DFT results

(1 1 0) ZrAg2In surface in P4mm, no. 99, 6.8 Å slab
functional: r²SCAN+D3(BJ)-ATM
DOS within ~0.2 eV of EF: 0.616 states/eV per atom

(0 0 1) NbRh surface in Pmma, no. 51, 14.4 Å slab
functional: r²SCAN
DOS within ~0.2 eV of EF: 0.949 states/eV per atom

(1 1 0) YbPtSb surface in F-43m, no. 216, 6.9 Å slab
functional: HSE
DOS within ~0.2 eV of EF: 0.694 states/eV per atom

(1 0 0) Li2RuSnO6 surface in Pnn2, no. 34, 7.4 Å slab
functional: GGA-PBEsol
DOS within ~0.2 eV of EF: 0.304 states/eV per atom
spin polarization ratio near the Fermi energy: -9.19 %
largest on-site spin moment: 1.471 Bohr magnetons

(11-20) SrScPt2Ga2 surface in P-3m1, no. 164, 8.8 Å slab
functional: HSE
DOS within ~0.2 eV of EF: 0.464 states/eV per atom

MgFeIr2 in Fm-3m, (110) surface, 6.4 Å film
functional: r²SCAN
DOS within ~0.2 eV of EF: 0.821 states/eV per atom
spin polarization ratio near the Fermi energy: -10.46 %
largest on-site spin moment: 3.380 Bohr magnetons

(1 1 0) Heusler TiPd2Al surface, 6.6 Å slab
functional: HISS
remark: doubtful
DOS within ~0.2 eV of EF: 0.327 states/eV per atom

(1 1 0) Gd2AgZn surface in P4/mmm, no. 123, 7.6 Å slab
functional: HSE
DOS within ~0.2 eV of EF: 0.699 states/eV per atom
spin polarization ratio near the Fermi energy: 17.19 %
largest on-site spin moment: 7.465 Bohr magnetons

SrRh2As2 in P21/c, (001) surface, 12.6 Å film
functional: HSE
DOS within ~0.2 eV of EF: 0.230 states/eV per atom

(1 1 0) Ba2Pt3 surface in Cmce, no. 64, 7.3 Å slab
functional: r²SCAN
DOS within ~0.2 eV of EF: 0.476 states/eV per atom

(1 0 0) ScIrGa surface in Pnma, no. 62, 12.6 Å slab
functional: GGA-PBEsol
DOS within ~0.2 eV of EF: 0.625 states/eV per atom

Ta2BSe2 in R-3m, no. 166, nanosheet, number of layers: 2
functional: TASK
DOS within ~0.2 eV of EF: 0.272 states/eV per atom

(1 1 0) PdAu2Sn4 surface in C2/m, no. 12, 7.8 Å slab
functional: HSE
DOS within ~0.2 eV of EF: 0.362 states/eV per atom

(10-10) PtB surface in P-3m1, no. 164, 8.0 Å slab
functional: MS-B86bl
DOS within ~0.2 eV of EF: 0.323 states/eV per atom

(1 1 0) Nb2W6Mo3 surface in C2/m, no. 12, 13.2 Å slab
functional: GGA-PBEsol
DOS within ~0.2 eV of EF: 0.648 states/eV per atom

YScGe2 in Pmc21, (010) surface, 5.6 Å film
functional: r²SCAN+D3(BJ)-ATM
DOS within ~0.2 eV of EF: 0.909 states/eV per atom

NiSbS in P213, (001) surface, 5.9 Å film
functional: GGA-PBEsol
DOS within ~0.2 eV of EF: 0.650 states/eV per atom

TiCuAl in P-6m2, no. 187
functional: GGA-PBEsol
DOS within ~0.2 eV of EF: 0.800 states/eV per atom
avg. Fermi velocity vF: 2.947 10⁵ m/s
modulus of rigidity (Hill average): 77.52 GPa
Hill-averaged Young's modulus: 194.3 GPa
C11: 249.9 GPa
C12: 87.95 GPa

(0 0 1) AuCu3Al2 surface in I4_1/amd, no. 141, 17.2 Å slab
functional: HSE
DOS within ~0.2 eV of EF: 0.238 states/eV per atom

(1 1 0) CuAlGe surface in F-43m, no. 216, 6.1 Å slab
functional: DFT-LDA
DOS within ~0.2 eV of EF: 0.461 states/eV per atom

(11-20) Ba3SnN surface in P6_3/mmc, no. 194, 15.1 Å slab
functional: vdW-DF3-opt2
DOS within ~0.2 eV of EF: 0.911 states/eV per atom

PtAu5Ag4 in P4/mmm, no. 123
functional: r²SCAN
DOS within ~0.2 eV of EF: 0.280 states/eV per atom

V3W3Mo2 in Immm, no. 71
functional: mBEEF
DOS within ~0.2 eV of EF: 0.539 states/eV per atom

Au3Sn4 in C2/m
functional: GGA-PBEsol
DOS within ~0.2 eV of EF: 0.379 states/eV per atom
modulus of rigidity (Hill average): 17.37 GPa
Hill-averaged Young's modulus: 48.74 GPa
ν_VRH: 0.403
polycrystalline P-wave velocity: 3.156 km s⁻¹
S-wave velocity of the polycrystalline material: 1.272 km s⁻¹